According to r2SCAN+rVV10 on rescaled rev-vdW-DF2 geometries, a layer of atomic N on the Mo/Si-terminated tetragonal MoSi2(110) surface (N coverage of 5.6 atoms/nm²) (remark: the same calculation in rev-vdW-DF2 missed its lab check on pure metals) has an average binding energy per N with μ_N = E(NH$_3$, g) − (3/2) E(H$_2$, g), negative if exothermic of 0.06 eV. At the HSE06 ΔSCF on r2SCAN+rVV10 geometries level, an N atom (bonded to O and Co) of intact adsorbed Co(CO)3(NO) on hydroxylated m-HfO$_2$($\bar{1}$11) slab with 2.3 singly coordinated and 2.3 bridge-bonded OH groups per nm² of surface (surface coverage 0.76 nm⁻²) (remark: not checked against measurements; a bond of the surface opens) shows a ΔE$_B$(N 1s) referenced to gas-phase Co(CO)$_3$(NO) (N bonded to O and Co) of -2.95 eV. According to r2SCAN+rVV10//rev-vdW-DF2, the reaction Sc(MeCp)2* → Sc(MeCp)* + (MeCp)* on Sc/Si-terminated ScSi(010) (axes c < a < b) (remark: the same calculation in rev-vdW-DF2 missed its lab check; a much lower path may exist; DFT didn't follow the whole path) has an E$_a$ from the adsorbed reactant of 1.40 eV. At the r2SCAN-D4//ωB97X-D3(BJ) level, the exchange reaction PtHF$_5$(g) + AlH$_3$(g) → PtH$_2$F$_4$(g) + AlH$_2$F(g) (remark: not checked against measurements; a species has a lower, rearranged form; strong spin-orbit coupling is left out) shows a reaction enthalpy ΔH$_r$ (298 K) of -539.6 kJ mol⁻¹. At the r2SCAN+rVV10 level, La substituting for Hf paired with an O vacancy at the 180° domain wall on (100) in polar orthorhombic (Pca2₁) HfO$_2$ (tetragonal mode flipped across the wall, polar layers aligned, charge state +1, fractional positions (0, 0, 0) and (-0.25, -0.25, 0.25) in the non-polar parent cell, O site of coordination 3, 1 defect per 51 Å² of wall) shows a minimum La bond length at the lowest-energy domain-wall site of 2.24 angstrom, a Bader partial charge of the lanthanum atom at its most favorable site at the domain wall of 2.12 e, a shortest La bond length in the preferred domain of 2.26 angstrom and a q$_{Bader}$(La) in the preferred domain of 2.11 e. At the PBEsol level, Mn solute at the Rh(111)∥bcc-Ta(110) CSL interface (one solute atom per 0.75 nm², with Ta strained -0.4% and -2.4% to fit a 6:5 surface-cell match at 19.5° rotation) (remark: the same calculation in r2SCAN missed its lab check; an idealized interface, with no sites tried inside the Ta; the conductor would break within itself first) shows a free-surface minus interface segregation energy per solute atom (Rice-Wang, negative = embrittling), with the solute on the Ta fracture surface of 1.29 eV. At the r2SCAN+rVV10 level, a C atom (bonded to 3 H and N; C-N 1.49 Å; one of 2 alike) of intact adsorbed Hf(NMe2)4 on AlN (0001) face with adsorbed fluorine (F/top-layer Al atomic ratio = 0.75) (surface coverage 1.00 nm⁻²) (remark: the slab has an unscreened polarization field; partly dissociated, with a bond stretched by over 18%; a bond of the surface opens) shows a smallest bond length d(C–H) of 1.09 angstrom, a maximum bond distance r$_{max}$(C–H) of 1.10 angstrom and a height z (z = 0 at the top heavy atom of the adsorbate-free surface) of 0.7 angstrom. At the HSE06 on r2SCAN geometries level, an H atom (neighbours Zn at 1.71 Å (which has 3 O), Zn at 1.74 Å (3 O), Zn at 2.03 Å (3 O); nearest O at 2.66 and 2.83 Å) at an O vacancy holding two H (charge +2; as one H on metal and a hydroxyl; the missing O was bonded to 4 Zn; nearest metals Zn at 1.9 Å, Zn at 1.9 Å, Zn at 2.0 Å, Zn at 2.0 Å and Ga at 3.6 Å) in amorphous In-Ga-Zn oxide (In:Ga:Zn = 5:1:6) (remark: such values missed their lab check, which had only other elements; a learned potential made the glass; the sign means little, as η is near 1) shows a ²H quadrupole coupling constant C_Q of 0.042 MHz and a η (EFG) of 0.95. According to r2SCAN ΔSCF on r2SCAN+rVV10 geometries, a C atom (in C4H13N2Si; bonded to 3 H and N; one of 4 alike) of the adsorbed product of the step O-H* + SiH(NMe2)3 → O-SiH(NMe2)2* + HNMe2 on OH- and H-passivated Ge(100)-2×1 (one of each per dimer, OH lining one side of the row and H the other) (surface coverage 0.78 nm⁻²) (remark: its lab check passed, but had no case like this; the product may have lower forms) has an E$_B$(C 1s) (adsorbate-free surface E$_{vac}$ = 0, calibrated to one experimental line) of 290.59 eV. At the r2SCAN+rVV10//rev-vdW-DF2 level, the conversion of adsorbed CH$_3$CH$_2$I to adsorbed CH$_2$CH$_2$I plus adsorbed hydrogen on Ru(0001) covered beforehand by 2.9 TMM per nm² (1.02 nm² cell, tmm: trimethylenemethane) (remark: the same calculation in rev-vdW-DF2 missed its lab check on clean surfaces' barriers; it binds differently on the clean surface; the clean surface's value is doubtful; further bonds break past the saddle) shows a transition-state energy relative to that on the clean surface, both referenced to the gas phase of 1.83 eV. At the RPBE//r2SCAN+rVV10 level, the etch step XeF2(g) → F (held as an anion, near the surface but with no covalent bond to it) + F (on 3 Mo) + Xe (near the surface, with no covalent bond to it) (XeF2 breaking its Xe-F bond) on ML MoS$_2$ with 1/16 of its upper-layer S sites vacant (lateral cell size: 1.40 nm²) (remark: not checked against measurements) shows a reaction energy from separated reactants to product of -1.23 eV. At the r2SCAN+rVV10 level, a Si atom (in SiH2; bonded to 2 H, and to 3 Cu of the surface) of the adsorbed product of the step SiH2Cl* → SiH2* + Cl* (earlier: SiH2Cl2 dissociates at its bond to Cl) on adsorbate-free Cu (111) facet (surface coverage 1.14 nm⁻²) (remark: the product may have lower forms) shows a smallest bond length d(Si–H) of 1.49 angstrom, a maximum bond distance r$_{max}$(Si–H) of 1.60 angstrom, a d$_{min}$(Si_ads–Cu_surf) of 2.24 angstrom, a length of the longest bond from silicon to surface copper of 2.33 angstrom and a height z (z = 0 at the top heavy atom of the adsorbate-free surface) of 1.7 angstrom. According to r2SCAN, N in an interstitial position in 3C-SiC (3C polytype, -1 charge state, C1 symmetry) has a bond length r(N–C) in the defect centre of 1.426 angstrom and a total spin moment m$_{spin}$ of 0 μB. At the PBEsol on HSE06 geometries level, a Si vacancy (charge -1; spin moment 1 μB; 2.1 Å into the Si0.5Ge0.5 from the interface; nearest its centre are Ge at 2.0 Å, Si at 2.0 Å and Ge at 2.0 Å) in a stack of pseudomorphic Si0.5Ge0.5 on Si(001) (remark: atoms' shifts narrowly missed their lab check; one small model of the interface) shows a defect-induced Si 2p core-level binding-energy shift without final-state effects, for an individual atom 4.5 Å from the defect centre of -0.20 eV. At the LAK on r2SCAN geometries level, In_Zn-doped Zn$_2$SnO$_4$ (P$_{4122}$) at 6.25% site fraction, 1.5×10²¹ In/cm³ (charge-neutral periodic doping, site bonded to 6 oxygen atoms, cell fixed to the undoped r2SCAN lattice, dopant site symmetry 2, no spin-orbit interaction) (remark: the same calculation in HSE06 missed its lab check; another form is close in energy, and other methods may prefer it) shows a m$_{opt}$,∥c (undoped host, RBA, matched electron concentration) of 0.460 m₀ and a rigid-band optical mass m*$_{opt}$ perpendicular to c of the undoped crystal at matched electron density of 0.470 m₀. According to rev-vdW-DF2, a 5-layer stack of WSe2 in AbA BcB CaC AbA CaC stacking (sites lettered from the bottom, anions in capitals) (remark: not checked against measurements; sensitive to the choice of valence shells) has a per-interface interlayer cohesive energy of 22.48 meV Å⁻². At the rev-vdW-DF2 level, the band of the skeletal bend at Ti bonded to six O (mixed with the symmetric Hf-O stretch of O bonded to Hf and two Ti; one mode per cell) at the reacting site after the step HfCl4 → HfCl3* + Cl* on rutile-phase TiO$_2$(110), clean (slab model with a cell area of 1.1 nm²) (remark: such values missed their lab check in r2SCAN+rVV10; the product may have lower forms) shows a band position (harmonic approximation) of 690 cm^-1. At the r2SCAN+rVV10 level, a single Mn adatom at an A step (with a square microfacet) of Re(0001) (remark: functionals disagree on its spin) shows a step attachment energy at the ascending step edge, relative to the terrace (negative if bound to the step) of -0.858 eV. At the LAK ΔSCF on r2SCAN geometries level, a Zn atom (with a share of the trapped electrons; neighbours O at 1.88, 1.97 and 2.13 Å; nearest metal In at 2.50 Å; 1.91 Å from the defect) at an O vacancy with one H 3.4 Å away (charge -1; as H on metal; the missing O was bonded to 4 Zn; the metals nearest to the vacant site are In at 1.8 Å, Zn at 1.9 Å, Zn at 1.9 Å, Zn at 2.7 Å and Zn at 3.1 Å) in amorphous oxide of In and Zn in the atomic ratio 1:3 (remark: not checked against measurements; a learned potential made the glass; it may ionize in a larger cell; metals trap two of the electrons, and in HSE06 such forms are almost never as stable as charge +1; without the cell's charged background, about 0.2 eV higher per unit of positive charge) shows a Zn 2p core-level binding energy shift relative to the Zn average in the defect-free film of 0.00 eV. According to r2SCAN, an added Sn atom in a-Ta$_2$O$_5$ (lowest-energy site per supercell, averaged over supercells) (remark: not checked against measurements; a learned potential made the glass) has a trap level E$_t$ − E$_v$ (+4/+2) of 1.58 eV. According to HISS, an O vacancy near the interface of SiO2 on Si(111) (1.9 Å into the amorphous SiO2 from interface 1, at a site bonded to 2 Si, Fermi level at the VBM of Si, against O2 molecules) (remark: one site in one model; not checked against measurements) has a formation energy for a defect charge of 0 of 5.39 eV. At the B3LYP-D4/C-PCM level, the third transition state in the aqueous cleavage of the Ge-O bond of GeF3-OSi(OH)3 (a cluster model of a silicate of Ge) by HF with H3O⁺ (3 further explicit waters, etchant at 1 mol/L, its parts already together, associative path; at this point: H transfer) shows a d(Ge–O) for the bond to the leaving group of 1.948 angstrom and an imag. freq. (abs. value) of 384 cm^-1. At the HSE06 on r2SCAN geometries level, an In atom (with a share of the trapped electrons; neighbours O at 2.17, 2.20, 2.23 and 2.44 Å; nearest metal In at 2.83 Å; 1.68 Å from the defect) at an O vacancy (charge 0; the missing O was bonded to 2 In and 1 Ga; nearest metals In at 1.7 Å, In at 1.9 Å, Ga at 2.0 Å, In at 3.6 Å and In at 3.8 Å) in amorphous oxide of In and Ga in the atomic ratio 2:1 (remark: such values missed their lab check, which had only other elements; a learned potential made the glass) shows a ¹¹⁵In quadrupolar coupling constant C_Q of -202 MHz and a η (EFG) of 0.64. According to rev-vdW-DF2, the reaction CoH(PF3)3* → Co(PF3)3* + H* on Co(0001) has a TS Co···H distance (bond cleavage) of 2.24 angstrom, an imaginary frequency of the transition state (magnitude, rigid slab) of 32 cm^-1, a total net Bader charge of the adsorbed species in the TS geometry of -0.62 e and a ΔE$_{ZPE}$‡ for the forward reaction of -0.02 eV. According to vdW-DF2, pyridine adsorbed on bare TaC(100) (coverage 0.78 per nm², intact) (remark: the same calculation in r2SCAN+rVV10 missed its lab check) has an adsorbate binding energy E$_b$ (more negative = stronger binding) of -1.10 eV. According to r2SCAN-D4//ωB97X-D3(BJ), the gas-phase protolysis WOCl4 + HBr → WOBrCl3 + HCl (remark: the same calculation in ωB97M-V missed its lab check on activation energies) has a singlet TS enthalpy relative to isolated reactants (T = 298 K) of 28.3 kJ mol⁻¹. According to r2SCAN+rVV10, a single iron atom on the (110) face of niobium (remark: functionals disagree on its spin) has a closest Nb separation at the energetically most favourable adsorption site of 2.48 angstrom, an adatom z coordinate at its ground-state site, with the clean surface's topmost atom at z = 0 of 1.77 angstrom, a Bader charge q in the most favorable site of -0.36 e and an adatom spin moment magnitude (Hirshfeld) at the preferred adsorption site of 2.80 μB. At the PBEsol ΔSCF on r2SCAN+rVV10 geometries level, a surface O atom (bonded to H and Al, and to Hf of the adsorbate; donating an H bond to N; 0.5 Å below the adsorbate-free surface's top heavy atom) beside intact adsorbed Hf(NEt2)4 on non-crystalline Al$_2$O$_3$ carrying 7.2 OH per nm² of surface (surface coverage 0.45 nm⁻²) (remark: its lab check passed, but had no case like this; one small patch, and a learned potential made the glass; the surface is metastable, as it has a lower form; at best metastable, as a reacted form is lower) shows an E$_B$(O 1s) (adsorbate-free surface E$_{vac}$ = 0, calibrated to one experimental line) of 535.86 eV and an O 1s relative binding energy (substrate line set to zero) of -0.18 eV. At the rev-vdW-DF2 level, the band of the C-C stretch of CH3 bonded to C (mixed with the rock of CH3 bonded to C; the higher in wavenumber of 2 such; 2 modes per cell) at the reacting site after the step O-H* + O-Hf(NEtMe)3* → (O)2Hf(NEtMe)2* + HNEtMe (earlier: Hf(NEtMe)4 binds at O-H and loses NEtMe as HNEtMe) on amorphous SiO$_2$ surface carrying 4.1 × 10¹⁴ OH/cm² (slab model with a cell area of 1.5 nm²) (remark: such values missed their lab check in r2SCAN+rVV10; one small patch, and a learned potential made the glass; the product may have lower forms) shows a harmonic freq. (intensity-weighted avg.) of 1044 cm^-1. According to PW6B95-D3(BJ)//ωB97X-D3(BJ), the gas-phase oxidative addition Ir(hfac)(CO) + N2H4 → Ir(hfac)(NH2)2(CO) (hfac: hexafluoroacetylacetonate) (remark: the same calculation in ωB97M-V missed its lab check on activation energies; spin-contaminated) has a singlet TS enthalpy relative to isolated reactants (T = 298 K) of -16.5 kJ mol⁻¹. At the r2SCAN+rVV10 level, a single W adatom on 3% biaxially tensile-strained Au(111) shows a distance to the closest Au atom at the transition state for the easiest surface hop of 2.55 angstrom, a Δz from the clean surface's topmost atom, at the saddle point of the hop with the lowest activation energy of 1.68 angstrom, a net atomic charge from Bader analysis at the saddle of the easiest hop of 0.75 e and a magnitude of the Hirshfeld atomic spin population N↑ − N↓ of the adatom at the easiest hop's saddle point of 3.32 μB. According to r2SCAN, the (100) surface of BeTe (F-43m) (19.8 Å slab, relaxed in the 1×1 cell, cut between atomic planes 1.42 Å apart, with Be outermost on one side and Te on the other) (remark: the clean faces are a reconstruction, which may need heat to form; may depend on the slab's thickness) has an electron work function (on the side cut with Be outermost) of 3.54 eV and an electron work function (on the side cut with Te outermost) of 6.28 eV.